{"compound": "MgGeO2", "space_group": "P4mm", "method": "DFT-LDA", "mean electron mass [m_e]": 0.54}
{"compound": "HfZrO4", "space_group": "P4/mmm", "method": "GW (G0W0@PBE)", "computed band gap [eV]": 4.88}
{"compound": "Pt3Cd3Zn2", "space_group": "Pmm2", "method": "PET-OMAD-S (machine-learned potential)", "bulk modulus [GPa]": 150}
{"compound": "Sb2SSeI2", "space_group": "Pmn21", "system": "-2.4% uniaxial strain along [010]", "method": "MACE-MPA-0+D3(BJ) (machine-learned potential)", "volume [Å³/atom]": 30.6}
{"compound": "vanadium dioxide", "space_group": "P21/c", "method": "GGA-PBE", "mean distance from the V site to its 7 nearest neighbours [Å]": 1.999}
{"compound": "Mg3SSeTe", "space_group": "P3m1", "method": "GGA-PBE", "computed band gap [eV]": 1.43}
{"compound": "wolframite-type nickel tungstate", "system": "-3.6% uniaxial strain along [001]", "method": "r2SCAN meta-GGA", "remark": "doubtful", "hole mass (harmonic mean over directions) [m_e]": 1.043}
{"compound": "RbKAu2", "space_group": "Fm-3m", "system": "at 4 GPa", "method": "optB88-vdW", "volume [Å³/atom]": 27.2}
{"compound": "indium fluoride", "space_group": "Pm-3m", "system": "-3.6% biaxial strain in the (001) plane", "method": "HSE06@PBE", "computed band gap [eV]": 6.34, "observed": "unstrained InF3 (R-3c): band gap = 8.2 eV"}
{"compound": "beta-FeB", "space_group": "Pnma", "system": "+2.4% biaxial strain in the (001) plane, other dimensions held", "method": "GGA-PBE", "remark": "doubtful", "energy relative to the unstrained cell [meV/atom]": 17.48}
{"compound": "layered LiTiO2", "method": "GGA-PBE", "density of states within about 0.2 eV of the Fermi level [states/eV per atom]": 0.437, "mean Fermi velocity [10⁵ m/s]": 3.530}
{"compound": "calcite-type AlBO3", "space_group": "R-3c", "method": "HSE06 hybrid DFT", "computed smallest direct gap [eV]": 8.058}
{"compound": "TaSn4S9Se", "space_group": "P3m1", "method": "DFT-LDA", "volume [Å³/atom]": 21.1}
{"compound": "SnSSe", "system": "sheet, +1.6% biaxial strain in its plane", "method": "GGA-PBE", "lowest optical phonon at the zone centre (negative if imaginary) [cm⁻¹]": 124.8}
{"compound": "AuAlO2", "space_group": "P3m1", "method": "GGA-PBEsol", "density [g/cm³]": 8.311, "mean distance to the nearest neighbour [Å]": 1.887, "lattice constant a [Å]": 2.979}
{"compound": "Sr2Sn2Se3Te3", "space_group": "Cm", "system": "on the lattice of Ca2Sn2Se3Te3", "method": "GGA-PBEsol", "mean distance to the nearest neighbour [Å]": 2.808, "mean distance from the Sr site to its first shell of neighbours [Å]": 3.208}